Simulation summary

According to ωB97M-V/SMD//B3LYP-D4 with no outer waters, aqueous-phase [Fe(H2P2O7)(H2O)4]+ (octahedral, sextet, ligand bound by 2 phosphoryl O, protonated at phosphoryl O ×2; ligand, in any protonation state: pyrophosphate) has a Wiberg bond order from Fe to the ligand's phosphoryl O of 0.37, a lowest Fe–OH2 Wiberg bond index of 0.22 and a highest Wiberg bond index (WBI) between Fe and a coordinated water molecule of 0.23.